DFT results

tetragonal Cu2MoTaTi2 (space group P4mm), 1 + 1 superlattice / HSE / computed band gap Eg: 0.00 eV
monoclinic LiSrSbTe3 (space group P21/m) / PET-OMAD-S (machine-learned potential) / V/N: 31.0 Å³/atom
tetragonal ZnPd2Ag2Sr2Ge3 (space group P-4m2), 1 + 1 superlattice / revTPSS (remark: doubtful: it includes the strain energy of another functional's geometry) / enthalpy of formation: -0.49 eV/atom
rhombohedral Nb2Ta2C3 (space group R3m), 4 + 4 superlattice / PET-OMat-S (machine-learned potential) / compression modulus: 259 GPa